First-principles data

We ran DFT-PBEsol on the (11-20) surface of In2CO (P3m1, trigonal) (7.4 Å thick) and found that its valence band maximum below the vacuum level is 4.93 eV.
When the (11-20) surface of Ba2OS (P3m1, trigonal) (9.2 Å thick) is calculated with revTPSS, the valence band maximum below the vacuum level is 3.88 eV.
We ran rev-vdW-DF2 on an atomically thin sheet of 3R-molybdenum(IV) selenide (R3m, rhombohedral) (number of layers: 3) (remark: doubtful) and found that its valence band maximum below the vacuum level is 4.99 eV.
We ran PBE+D3(BJ) on the (110) surface of chalcopyrite CaGeN2 (7.7 Å thick) and found that its valence band maximum below the vacuum level is 4.27 eV.
When the (010) surface of Sc2AlN3 (C2/c, monoclinic) (9.3 Å thick) is calculated with RPBE, the valence band maximum below the vacuum level is 3.70 eV.
When the (11-20) surface of Al2CTe (R3m) (5.4 Å film) is calculated with PBE+D3(BJ), the valence band maximum below the vacuum level is 4.33 eV.
We ran DFT-PBEsol on the (100) surface of SrCaTi2O6 (I-42m, tetragonal) (8.1 Å thick) and found that its valence band maximum below the vacuum level is 6.21 eV.
We ran PBE+D3 on the (11-20) surface of wurtzite carborundum (H-passivated thin film, t = 9.2 Å) and found that its valence band maximum below the vacuum level is 5.10 eV.